NbW₂TiSi₄ (space group No. 25) was studied in DFT (r2SCAN), where its D(E) averaged from about 0.2 eV below to about 0.2 eV above EF equals 0.449 states/eV per atom.